DFT results

Q: What does r2SCAN+U give for FeAlF6 (R-3) (at 300 K)?
A: The frequency at 50% cumulative lattice thermal conductivity for 100 nm grains is 106 cm^-1 and the frequency at 90% cumulative lattice thermal conductivity for 100 nm grains is 303 cm^-1.

Task: estimate the r2SCAN+rVV10 result for ZrTeSeS (P2₁/m, monoclinic) (for T = 300 K).
Answer: frequency at 50% cumulative lattice thermal conductivity for 100 nm grains 53 cm^-1 and frequency at 90% cumulative lattice thermal conductivity for 100 nm grains 119 cm^-1

Task: estimate the r2SCAN meta-GGA result for Sc₃RhO₆ (R3̄, rhombohedral) (for T = 600 K).
Answer: frequency at 50% cumulative lattice thermal conductivity for 100 nm grains 101 cm^-1 and frequency at 90% cumulative lattice thermal conductivity for 100 nm grains 258 cm^-1

Q: What does r2SCAN+U give for monoclinic FePO₄ (for T = 300 K)?
A: The frequency at 50% cumulative lattice thermal conductivity for 100 nm grains is 59 cm^-1 and the frequency at 90% cumulative lattice thermal conductivity for 100 nm grains is 215 cm^-1.

Task: estimate the r2SCAN meta-GGA result for AlSiP (R3m, rhombohedral) (for T = 600 K).
Answer: frequency at 50% cumulative lattice thermal conductivity for 100 nm grains 147 cm^-1 and frequency at 90% cumulative lattice thermal conductivity for 100 nm grains 259 cm^-1

Task: estimate the r2SCAN meta-GGA result for defect chalcopyrite CdAl₂S₄ (for T = 300 K).
Answer: frequency at 50% cumulative lattice thermal conductivity for 100 nm grains 54 cm^-1 and frequency at 90% cumulative lattice thermal conductivity for 100 nm grains 155 cm^-1

Task: estimate the r2SCAN+U result for Mn₄Ta₂O₉ (P3̄c1, trigonal) (for T = 300 K).
Answer: frequency at 50% cumulative lattice thermal conductivity for 100 nm grains 68 cm^-1 and frequency at 90% cumulative lattice thermal conductivity for 100 nm grains 185 cm^-1

Q: What does r2SCAN meta-GGA give for FePSe (P2₁/c, monoclinic) (for T = 600 K)?
A: The frequency at 50% cumulative lattice thermal conductivity for 100 nm grains is 127 cm^-1 and the frequency at 90% cumulative lattice thermal conductivity for 100 nm grains is 264 cm^-1.

Q: What does r2SCAN+U give for Mn₄Nb₂O₉ (P3̄c1, trigonal) (for T = 600 K)?
A: The frequency at 50% cumulative lattice thermal conductivity for 100 nm grains is 71 cm^-1 and the frequency at 90% cumulative lattice thermal conductivity for 100 nm grains is 199 cm^-1.

Q: What does r2SCAN meta-GGA give for YN (P6₃/mmc, hexagonal) (for T = 600 K)?
A: The frequency at 50% cumulative lattice thermal conductivity for 100 nm grains is 113 cm^-1 and the frequency at 90% cumulative lattice thermal conductivity for 100 nm grains is 223 cm^-1.

Task: estimate the r2SCAN meta-GGA result for Ca₃Sc₂(SeO₃)₆ (R3̄c, rhombohedral) (for T = 300 K).
Answer: frequency at 50% cumulative lattice thermal conductivity for 100 nm grains 48 cm^-1 and frequency at 90% cumulative lattice thermal conductivity for 100 nm grains 126 cm^-1

Q: What does r2SCAN+rVV10 give for Ba₅Te₄Se (Immm, orthorhombic) (for T = 600 K)?
A: The frequency at 50% cumulative lattice thermal conductivity for 100 nm grains is 48 cm^-1 and the frequency at 90% cumulative lattice thermal conductivity for 100 nm grains is 85 cm^-1.